monoclinic Fe3Ge2O8 [P2_1/c], 300 K
functional: r2SCAN+U
cubic forces at classical thermal displacements percent of harmonic: 16
four phonon percent of heat carrying phonons scattering: 3
tunnelling percent of conductivity: 9

triclinic C6H6NO8PrS [P-1]
functional: r2SCAN+rVV10
mean phonon frequency (N): 863 cm-1
mean phonon frequency (H): 1680 cm-1
mean phonon frequency (Pr): 142 cm-1
mean phonon frequency (C): 887 cm-1
mean phonon frequency (O): 488 cm-1
mean phonon frequency (S): 684 cm-1

tetragonal MgCdSi2As4 [I-4]
functional: r²SCAN
rms displacement along one axis at 298 K (Mg): 0.115 Å
rms displacement along one axis at 298 K (Cd): 0.120 Å
rms displacement along one axis at 298 K (Si): 0.089 Å
rms displacement along one axis at 298 K (As): 0.094 Å

tetragonal TlIO4 [I4_1/a]
functional: r²SCAN
vibrational free energy (50 K): 54 meV/atom
vibrational free energy (100 K): 49 meV/atom
vibrational free energy (200 K): 28 meV/atom
vibrational free energy (298 K): -1 meV/atom
vibrational free energy (600 K): -129 meV/atom
vibrational free energy (1000 K): -353 meV/atom

monoclinic BiO2 [C2/c]
functional: r²SCAN
rms displacement along one axis (O, 0 K): 6.0 pm
rms displacement along one axis (O, 300 K): 9.7 pm
rms displacement along one axis (Bi, 0 K): 3.0 pm
rms displacement along one axis (Bi, 300 K): 7.5 pm

hexagonal Na3As [P6_3/mmc]
functional: HSE06 + spin-orbit coupling
undoped conductivity over relaxation time (a, 600 K): 0.0087 ×10¹⁸ per Ω m s
undoped conductivity over relaxation time (a, 900 K): 0.14 ×10¹⁸ per Ω m s
undoped conductivity over relaxation time (c, 600 K): 0.0082 ×10¹⁸ per Ω m s
undoped conductivity over relaxation time (c, 900 K): 0.14 ×10¹⁸ per Ω m s

triclinic MgAl2TeSe3 [P1]
functional: r²SCAN
remark: signs depend on the cell's orientation
second-harmonic coefficient (d14): 12.8 pm/V
second-harmonic coefficient (d32): 3.91 pm/V
second-harmonic coefficient (d13): 3.80 pm/V
second-harmonic coefficient (d11): 3.64 pm/V
second-harmonic coefficient (d31): -2.85 pm/V
second-harmonic coefficient (d33): 1.61 pm/V

orthorhombic Y2BiRuO8 [Cmmm]
functional: r²SCAN
remark: has imaginary modes; without LO-TO splitting
highest zone-center phonon frequency: 745 cm-1

monoclinic ZnInGaSe2S2 [C2]
functional: r²SCAN
largest Pockels coefficient: 3.97 pm/V
largest n3r: 59.6 pm/V
largest n3r over the permittivity along the field: 6.15 pm/V

monoclinic CaMg5Se6 [C2/m]
functional: r²SCAN
strongest infrared line: 163 cm-1
strongest infrared line's intensity: 952 km/mol
total infrared intensity: 5247 km/mol
highest polar longitudinal frequency: 323 cm-1

cubic Mg6SnO8 [Fm-3m]
functional: r²SCAN
remark: without LO-TO splitting
highest zone-center phonon frequency: 637 cm-1

MgHgCd2S4 [I-42m], electrons
functional: HSE06 + spin-orbit coupling
Seebeck coefficient at 300 K (doping 1e+18 per cm³): -288 μV/K
Seebeck coefficient at 300 K (doping 1e+19 per cm³): -116 μV/K
Seebeck coefficient at 300 K (doping 1e+20 per cm³): -31 μV/K